crystal & system & method & remark & intensity-weighted centroid of the harmonic frequencies [1/cm] \\
\hline
(101) surface of α-cristobalite SiO$_2$ with 4.9 Q³ silanols/nm² & band of the Hf-O stretch of O bonded to C and Hf (mixed with the O-C stretch of CH3 bonded to O; 2 modes per cell) at the reacting site before the step O-Hf(OMe)3* → O-HfH(OMe)2* + H2C=O (earlier: Hf(OMe)4 monomer binds at O-H and loses OMe as MeOH), 1.6 nm² supercell & DFT-PBEsol & such values missed their lab check in r2SCAN+rVV10; less sure, as it couples to atoms that were held & 487 \\